First-principles data

LDA gives NbN on nitride planes Al·Al·Al·Al·Al·Al·Al·Al·Al·Al·Al·Al·Al·Al on GaN at +0% strain, In in channel plane 4 (remark: planes in order from the GaN) a sheet density of 42.7 10¹²/cm², a mean barrier height of 1.65 eV, a least buckling of a nitride plane of 0.53 Å, a depth of the electron gas of 7.22 Å and a subband splitting of 0.987 eV.
DFT-PBEsol gives TiN on nitride planes Al·Al·Al·Al·Al·Al·Al·Ga·Ga on GaN at −2.4% strain, In in channel plane 2 (remark: planes in order from the GaN) a sheet density of 14.0 10¹²/cm², a mean barrier height of 1.87 eV, a least buckling of a nitride plane of 0.60 Å, a depth of the electron gas of 3.64 Å and a subband splitting of 1.05 eV.
PBE predicts that the TaC/AlN/GaN structure at +0% strain with an 8-monolayer-thick barrier and In in channel monolayer 6 (remark: planes in order from the GaN) has a sheet density of 8.37 10¹²/cm², a mean barrier height of 2.05 eV, a least buckling of a nitride plane of 0.58 Å, a depth of the electron gas of 12.4 Å and a subband splitting of 0.775 eV.
PBE gives the −2%-strained AlN/GaN heterojunction with a 14 ML barrier, a top contact of NbC and In incorporated in channel plane 4 (remark: planes in order from the GaN) a sheet density of 25.4 10¹²/cm², a mean barrier height of 2.07 eV, a least buckling of a nitride plane of 0.60 Å, a depth of the electron gas of 8.09 Å and a subband splitting of 1.15 eV.
PBE gives the TiC/(AlN)_10/GaN heterostructure (ε = +0%, In position: channel plane 2) (remark: planes in order from the GaN) a sheet density of 7.57 10¹²/cm², a mean barrier height of 2.21 eV, a least buckling of a nitride plane of 0.58 Å, a depth of the electron gas of 3.94 Å and a subband splitting of 0.783 eV.
LDA gives +0%-strained GaN with In in channel plane 3, capped by 7 ML of AlN and then HfN (remark: planes in order from the GaN) a sheet density of 41.2 10¹²/cm², a mean barrier height of 1.28 eV, a least buckling of a nitride plane of 0.54 Å, a depth of the electron gas of 5.32 Å and a subband splitting of 1.02 eV.
LDA gives the −2%-strained heterostructure on GaN with the barrier sequence (AlN)_10(GaN)_1, a top contact of MoN and In incorporated in channel plane 2 (remark: planes in order from the GaN) a sheet density of 32.1 10¹²/cm², a least buckling of a nitride plane of 0.57 Å, a depth of the electron gas of 3.43 Å and a subband splitting of 1.09 eV.
DFT-PBEsol gives Hf on nitride planes Al·Al·Al·Ga·Al·Al on GaN at −0.6% strain, In in channel plane 2 (remark: planes in order from the GaN) a sheet density of 10.6 10¹²/cm², a mean barrier height of 1.31 eV, a least buckling of a nitride plane of 0.57 Å, a depth of the electron gas of 3.70 Å and a subband splitting of 0.846 eV.